Calculated properties

Compound, Space group, Theory, Electron effective mass [mₑ]
C10H10FeN4O10, P-1, DFT-HSE06, 4.24